Computed values

At the r2SCAN0 level, HfMoO4 (Cmmm) shows a heat of formation of -2.92 eV/atom.
At the DFT-r2SCAN level, Ba5LaO6 (C2/m) shows a heat of formation of -2.83 eV/atom.
At the DFT-r2SCAN level, Dy6Pt2O (P21/c) shows a heat of formation of -1.41 eV/atom.
According to DFT-r2SCAN, CuInSiS4 (I-4) has a heat of formation of -0.70 eV/atom.
At the DFT-r2SCAN level, D019 Co3Pt shows a heat of formation of -0.12 eV/atom.
According to DFT-r2SCAN, Cu2MgGeSe4 (I-4) has a heat of formation of -0.57 eV/atom.
At the r2SCAN+rVV10 level, Sc4As3Te (Cmmm) shows a heat of formation of -1.56 eV/atom.
At the OFR2 level, Ta2Mn (I4/mmm) shows a heat of formation of -0.18 eV/atom.
At the DFT-HSE06 level, α-Sr3(PO4)2 (R-3m) shows a heat of formation of -3.01 eV/atom. Experimentally, Sr3(PO4)2 (R-3m) has a formation enthalpy of -985.4 kcal/mol (298 K).
According to DFT-r2SCAN, Ag2In2GeS6 (Cc) has a heat of formation of -0.53 eV/atom.
According to r2SCAN+D4, TiTe3 (P21/m) has a heat of formation of -0.58 eV/atom.
At the DFT-r2SCAN level, BaZr(PO4)2 (P-3m1) shows a heat of formation of -3.08 eV/atom.
At the DFT-r2SCAN level, TiCo4Al3 (I4/mmm) shows a heat of formation of -0.56 eV/atom.
According to r2SCAN+rVV10, In5SnAs3Te (P1) has a heat of formation of -0.28 eV/atom.
At the r2SCAN+rVV10 level, BaAuBi (P-6m2) shows a heat of formation of -0.89 eV/atom.
According to DFT-r2SCAN, LiScO2 (R-3m) has a heat of formation of -3.21 eV/atom.